According to transition-state theory on r2SCAN on r2SCAN+rVV10 geometries, one Cl2 molecule in amorphous Si₄₂C₁₀O₆₄ cell representing H-free SiOC with 9 at.% C (remark: not checked against measurements; the glass is a bond-switching model; may hold only below about 10^2 Pa; for the intact gas, which may also react with the glass; may be too low, as a cell with no path isn't counted; uncertain by an order of magnitude or more; a real film may be far more permeable; in some cells the top is approximate, as no saddle converged) has a log10 P (P in mol m⁻¹ s⁻¹ Pa⁻¹, dilute gas, 25 °C, median of 4 cells) of -38.0.